formula	system	functional	remark	static κ along the a axis	b-axis static k value
perovskite CaHfO3	(001) film at 0% biaxial strain, space group P21/m, pseudocubic axes a ≤ b, single domain at 0 K and fixed strain	LDA	not checked against measurements; functionals give different space groups	39.3	23.6